Calculated properties

Mg4 O5 Zn1 in No. 12 by DFT (PBE) => calculated minimum direct band gap 3.961 eV
Cd1 Hg2 Se3(11-20) in No. 156, 8.7 Å thick layer by HSE06 hybrid DFT => calculated minimum direct band gap 1.554 eV
Pb2 S2 Se1 Sn1 in No. 156 by HSEsol => calculated minimum direct band gap 0.520 eV
Al1 As2 Ga2 P1 in No. 156 by HSE06@PBE => calculated minimum direct band gap 1.904 eV